DFT results

Crystal & Space group & System & Theory & Remark & Result & measured \\
\hline
Cs$_{2}$Na$_{2}$ZrS$_{3}$Se & P1 & - & DD-r2SCANH & - & calculated energy gap 5.3 eV & - \\
InFBrI & R3m & - & SevenNet-l3i5+D3(BJ) (machine-learned potential) & without LO-TO splitting & top zone-centre optical mode 253 cm⁻¹ & - \\
tetragonal Al$_2$GaInSb$_4$ & P$\bar{4}$m2 & - & vdW-DF3-opt2 & - & volume 31 A^3/atom & - \\
AlGa$_{3}$PAs$_{2}$Sb & P1 & - & SevenNet-0+D3(BJ) (machine-learned potential) & - & volume 23 A^3/atom & - \\
FeSi-type ruthenium monosilicide & - & under uniaxial strain of +0.5% in the [110] direction & DFT-HSE06 & - & mass density 8.330 g cm⁻³; average nearest-neighbor distance 2.363 Å; minimum distance from Si to its nearest neighbors 2.360 Å; distance from Si to its farthest first-shell neighbor 2.927 Å; average strain perpendicular to the loading direction -0.131 % & unstrained RuSi (FeSi type, P213): density 8.25 g/cm³ \\
PbMg$_{2}$HgTe$_{4}$ & P2/m & - & PET-OMat-S (machine-learned potential) & - & formation energy per atom -0.5 eV per atom & - \\
cubic CaFeO3 & Pm-3m & on the lattice of SrFeO3 & HSE12 & - & net magnetization 0.8 μB per atom & - \\
Ta$_{2}$CuAl$_{5}$ & P4/mmm & - & DFT-PBEsol & - & B$_{0}$ 141 GPa & - \\